r2SCAN+U run on tetragonal VMg6CaO8 [P4/mmm], T/K = 600 finished: phonon frequency at 50% of cumulative κ_lat (grain size 100 nm) = 139 cm⁻¹, phonon frequency at 90% of cumulative κ_lat (grain size 100 nm) = 346 cm⁻¹
r2SCAN run on monoclinic SnBeAsP [Cc], T/K = 600 finished: phonon frequency at 50% of cumulative κ_lat (grain size 100 nm) = 65 cm⁻¹, phonon frequency at 90% of cumulative κ_lat (grain size 100 nm) = 152 cm⁻¹
r2SCAN run on Ba7Ti(BO3)6 [R-3], at 600 K finished: phonon frequency at 50% of cumulative κ_lat (grain size 100 nm) = 40 cm⁻¹, phonon frequency at 90% of cumulative κ_lat (grain size 100 nm) = 267 cm⁻¹
r2SCAN run on half-Heusler PbPdZr, T/K = 600 finished: phonon frequency at 50% of cumulative κ_lat (grain size 100 nm) = 61 cm⁻¹, phonon frequency at 90% of cumulative κ_lat (grain size 100 nm) = 133 cm⁻¹
r2SCAN run on Rb2Si4O9 [P63/m], at 300 K finished: phonon frequency at 50% of cumulative κ_lat (grain size 100 nm) = 137 cm⁻¹, phonon frequency at 90% of cumulative κ_lat (grain size 100 nm) = 420 cm⁻¹
r2SCAN+rVV10 run on monoclinic Sr5BaTe6 [C2/m], T/K = 300 finished: phonon frequency at 50% of cumulative κ_lat (grain size 100 nm) = 59 cm⁻¹, phonon frequency at 90% of cumulative κ_lat (grain size 100 nm) = 90 cm⁻¹
r2SCAN+rVV10 run on hexagonal ZnIn2S4 [P-3m1], at 300 K finished: phonon frequency at 50% of cumulative κ_lat (grain size 100 nm) = 58 cm⁻¹, phonon frequency at 90% of cumulative κ_lat (grain size 100 nm) = 94 cm⁻¹
r2SCAN run on orthorhombic MnSr2N3 [Cmce], T/K = 600 finished: phonon frequency at 50% of cumulative κ_lat (grain size 100 nm) = 68 cm⁻¹, phonon frequency at 90% of cumulative κ_lat (grain size 100 nm) = 671 cm⁻¹
r2SCAN+U run on ZnMn2O4 [I41/amd], at 600 K finished: phonon frequency at 50% of cumulative κ_lat (grain size 100 nm) = 91 cm⁻¹, phonon frequency at 90% of cumulative κ_lat (grain size 100 nm) = 350 cm⁻¹
r2SCAN run on tetragonal CuK2Cs4Si2O8 [P42/mnm], T/K = 300 finished: phonon frequency at 50% of cumulative κ_lat (grain size 100 nm) = 39 cm⁻¹, phonon frequency at 90% of cumulative κ_lat (grain size 100 nm) = 299 cm⁻¹
r2SCAN run on monoclinic cesium niobate (CsNbO3) [P21/c], T/K = 600 finished: phonon frequency at 50% of cumulative κ_lat (grain size 100 nm) = 64 cm⁻¹, phonon frequency at 90% of cumulative κ_lat (grain size 100 nm) = 646 cm⁻¹
r2SCAN run on rhombohedral RbZn2BO3Cl2 [R32], T/K = 300 finished: phonon frequency at 50% of cumulative κ_lat (grain size 100 nm) = 54 cm⁻¹, phonon frequency at 90% of cumulative κ_lat (grain size 100 nm) = 170 cm⁻¹
r2SCAN run on rhombohedral CdBi2PbO6 [R3], T/K = 300 finished: phonon frequency at 50% of cumulative κ_lat (grain size 100 nm) = 44 cm⁻¹, phonon frequency at 90% of cumulative κ_lat (grain size 100 nm) = 141 cm⁻¹
r2SCAN+rVV10 run on HgCd2Te3 [Cmc21], at 300 K finished: phonon frequency at 50% of cumulative κ_lat (grain size 100 nm) = 34 cm⁻¹, phonon frequency at 90% of cumulative κ_lat (grain size 100 nm) = 80 cm⁻¹
r2SCAN+rVV10 run on orthorhombic Bi2MgCaSr [Cmc21], T/K = 600 finished: phonon frequency at 50% of cumulative κ_lat (grain size 100 nm) = 40 cm⁻¹, phonon frequency at 90% of cumulative κ_lat (grain size 100 nm) = 116 cm⁻¹
r2SCAN+U run on monoclinic CoAgF5 [C2/c], T/K = 300 finished: phonon frequency at 50% of cumulative κ_lat (grain size 100 nm) = 70 cm⁻¹, phonon frequency at 90% of cumulative κ_lat (grain size 100 nm) = 348 cm⁻¹
r2SCAN run on orthorhombic ScYS3 [Pnma], T/K = 600 finished: phonon frequency at 50% of cumulative κ_lat (grain size 100 nm) = 72 cm⁻¹, phonon frequency at 90% of cumulative κ_lat (grain size 100 nm) = 259 cm⁻¹
r2SCAN+rVV10 run on orthorhombic BeCdTe2 [Pmc21], T/K = 300 finished: phonon frequency at 50% of cumulative κ_lat (grain size 100 nm) = 48 cm⁻¹, phonon frequency at 90% of cumulative κ_lat (grain size 100 nm) = 114 cm⁻¹
r2SCAN run on trigonal GdCs3Sb2O6 [P-3m1], T/K = 300 finished: phonon frequency at 50% of cumulative κ_lat (grain size 100 nm) = 42 cm⁻¹, phonon frequency at 90% of cumulative κ_lat (grain size 100 nm) = 184 cm⁻¹
r2SCAN+rVV10 run on CuHg2AlSe4 [I-4], at 300 K finished: phonon frequency at 50% of cumulative κ_lat (grain size 100 nm) = 32 cm⁻¹, phonon frequency at 90% of cumulative κ_lat (grain size 100 nm) = 93 cm⁻¹
r2SCAN run on orthorhombic ordered Mg0.75Zn0.25O [Cmmm], T/K = 600 finished: phonon frequency at 50% of cumulative κ_lat (grain size 100 nm) = 237 cm⁻¹, phonon frequency at 90% of cumulative κ_lat (grain size 100 nm) = 426 cm⁻¹
r2SCAN+rVV10 run on orthorhombic vanadium dioxyfluoride (VO2F) [Pnma], T/K = 300 finished: phonon frequency at 50% of cumulative κ_lat (grain size 100 nm) = 100 cm⁻¹, phonon frequency at 90% of cumulative κ_lat (grain size 100 nm) = 515 cm⁻¹
r2SCAN+rVV10 run on monoclinic nickel phosphorus triselenide (NiPSe3) [C2/m], T/K = 600 finished: phonon frequency at 50% of cumulative κ_lat (grain size 100 nm) = 57 cm⁻¹, phonon frequency at 90% of cumulative κ_lat (grain size 100 nm) = 103 cm⁻¹
r2SCAN run on orthorhombic Gd4GeO8 [Pnma], T/K = 600 finished: phonon frequency at 50% of cumulative κ_lat (grain size 100 nm) = 67 cm⁻¹, phonon frequency at 90% of cumulative κ_lat (grain size 100 nm) = 313 cm⁻¹
r2SCAN+rVV10 run on rhombohedral ordered Cd0.8Zn0.2Te [R3m], T/K = 300 finished: phonon frequency at 50% of cumulative κ_lat (grain size 100 nm) = 34 cm⁻¹, phonon frequency at 90% of cumulative κ_lat (grain size 100 nm) = 89 cm⁻¹
r2SCAN run on rhombohedral PdBi2CaO6 [R3], T/K = 300 finished: phonon frequency at 50% of cumulative κ_lat (grain size 100 nm) = 50 cm⁻¹, phonon frequency at 90% of cumulative κ_lat (grain size 100 nm) = 198 cm⁻¹
r2SCAN run on monoclinic TaSr2N3 [C2/c], T/K = 600 finished: phonon frequency at 50% of cumulative κ_lat (grain size 100 nm) = 56 cm⁻¹, phonon frequency at 90% of cumulative κ_lat (grain size 100 nm) = 272 cm⁻¹
r2SCAN+U run on monoclinic Mo2CaBa3O9 [C2], T/K = 300 finished: phonon frequency at 50% of cumulative κ_lat (grain size 100 nm) = 68 cm⁻¹, phonon frequency at 90% of cumulative κ_lat (grain size 100 nm) = 288 cm⁻¹
r2SCAN run on monoclinic barium indate (Ba2In2O5) [C2/m], T/K = 300 finished: phonon frequency at 50% of cumulative κ_lat (grain size 100 nm) = 61 cm⁻¹, phonon frequency at 90% of cumulative κ_lat (grain size 100 nm) = 279 cm⁻¹
r2SCAN run on GdTa3O9 [C2/m], at 600 K finished: phonon frequency at 50% of cumulative κ_lat (grain size 100 nm) = 72 cm⁻¹, phonon frequency at 90% of cumulative κ_lat (grain size 100 nm) = 465 cm⁻¹
r2SCAN run on tetragonal Bi2ErO4Cl [P4/mmm], T/K = 600 finished: phonon frequency at 50% of cumulative κ_lat (grain size 100 nm) = 71 cm⁻¹, phonon frequency at 90% of cumulative κ_lat (grain size 100 nm) = 346 cm⁻¹
r2SCAN+rVV10 run on tetragonal Ga2TeSe4 [I4/m], T/K = 300 finished: phonon frequency at 50% of cumulative κ_lat (grain size 100 nm) = 51 cm⁻¹, phonon frequency at 90% of cumulative κ_lat (grain size 100 nm) = 141 cm⁻¹